Calculated properties

We ran HSE06 on r²SCAN+rVV10 geometries on antipolar orthorhombic (Pbca) HfO2 with Ge on 18.8% of the cation sites (stress-free, one quasi-random Hf26Ge6O64 cell) (remark: not checked against measurements; the monoclinic phase is strongly distorted) and found that its energy relative to the monoclinic phase is 142.6 meV per formula unit.

We ran LC-ωPBE-D3(BJ)/SMD//B3LYP-D4 on the scission of the Si-N bond of Si(NH2)2F-NHSiH3 (a Si3N4 model cluster) by HF2⁻ in aqueous solution (associative pathway, 3 additional explicit waters, etchant concentration 1 mol/L) (remark: this method missed its lab check) and found that its Gibbs energy of the third intermediate relative to the separated reactants (adduct, 25 °C) is 5.2 kJ/mol, its Gibbs energy of the fourth transition state relative to the separated reactants (H transfer, 25 °C) is 18.7 kJ/mol, its Gibbs energy of the fourth intermediate relative to the separated reactants (adduct, 25 °C) is 20.8 kJ/mol, its Gibbs energy of the fifth transition state relative to the separated reactants (Si-N breaks, 25 °C) is 30.0 kJ/mol and its Gibbs energy of the product complex relative to the separated reactants (25 °C) is -41.5 kJ/mol.

We ran rev-vdW-DF2//r²SCAN+rVV10 on the reaction H* + Br* → HBr(g) (recombinative desorption) at neighbouring atoms of two dimers in one row (Si-H and Ge-Br) on Si(001) 2×1 surface without co-adsorbates (2.36 nm² slab cell) (remark: not checked against measurements; a state with two lone dangling bonds may have a lower, spin-polarized form) and found that its reaction energy (to the separated products) is 1.88 eV.

When the reaction SiH3CH3(g) → SiH2CH3* + H* (dissociative adsorption) at two bonded surface atoms (bare Ge and bare Ge) on otherwise H-terminated Ge(110) (1.36 nm² slab cell) is calculated with HSE06-D3(BJ)//r²SCAN+rVV10 with a ωB97M-V cluster correction (remark: not checked against measurements), the adsorption energy before reaction (negative if bound) is -0.49 eV and the reaction energy (from the separated reactants to the product) is -1.76 eV.

We ran scalar-relativistic ωB97M-V on a neutral V atom interacting with a neutral Au atom in vacuum (lowest state found, E(AB) − E(A) − E(B)) (remark: not checked against measurements) and found that its interaction energy (0.3 Å apart) is 10107.4 eV, its interaction energy (0.35 Å apart) is 6747.0 eV, its interaction energy (0.4 Å apart) is 4605.4 eV, its interaction energy (0.45 Å apart) is 3235.8 eV, its interaction energy (0.5 Å apart) is 2340.5 eV and its interaction energy (0.6 Å apart) is 1294.2 eV.

When O adatom layer on CoAl(110) terminated by both Al and Co atoms (simulation cell of 0.91 nm² in the surface plane) is calculated with RPBE//rev-vdW-DF2 (remark: not checked against measurements; may include the slab's own magnetism), the mean formation energy per adsorbate (11.0 per nm², against O2(g)) is -2.77 eV.

We ran harmonic transition-state theory on RPBE//rev-vdW-DF2 on the dissociation of adsorbed SiHCH3 into adsorbed CH3 and SiH on Si-terminated C49 TiSi2(021) (lattice parameters a < c < b) and found that its log10 of the forward rate constant in s⁻¹ (200 °C) is -0.2, its log10 of the forward rate constant in s⁻¹ (300 °C) is 2.1, its log10 of the forward rate constant in s⁻¹ (400 °C) is 3.6 and its log10 of the backward rate constant in s⁻¹ (300 °C, per site at unit coverages) is -0.5.

We ran HSE06-D3(BJ)//r²SCAN+rVV10 on a neutral Ge atom on C's site in H-covered diamond(111) (periodic cell with a 0.88 nm² cross section) (remark: its k-points omit Γ, so the gap may be too wide) and found that its computed gap of the thin slab with its surface states (with Ge in the eighth atomic layer) is 3.30 eV, its highest occupied level of the slab (with Ge in the eighth atomic layer, relative to vacuum) is -3.97 eV and its lowest unoccupied level of the slab (with Ge in the eighth atomic layer, relative to vacuum) is -0.67 eV.